Computed values

Q: What does DFT-LDA give for a (010)-oriented surface of SnGeTe$_{2}$ in Cm (8.5 Å thick) (remark: doubtful)?
A: The nearest-neighbor distance averaged over all atoms is 2.807 Å.

Task: estimate the GGA-PBE result for Sn$_{4}$Te$_{3}$Se in Pm$\bar{3}$m (remark: doubtful).
Answer: VRH shear modulus G 27.47 GPa, VRH Young's modulus 67.84 GPa, Poisson's ratio ν$_{H}$ in the Hill approximation 0.235, v$_{L}$ (polycrystal) 3.594 km/s, transverse acoustic velocity v$_{T}$ in polycrystalline form 2.115 km/s and θ$_{D}$ from the mean sound velocity 220.6 K

Q: What does PW91 give for Sn$_{4}$Ge$_{3}$C in P$\bar{4}$3m?
A: The ΔE$_{f}$ is 0.3 eV per atom.

Task: estimate the GGA-PBEsol result for a neutral Na vacancy in NaH in Fm-3m (32-atom cell).
Answer: computed width of the largest electronic gap close to E$_{F}$ 3.472 eV and computed occupied-unoccupied gap 0.000 eV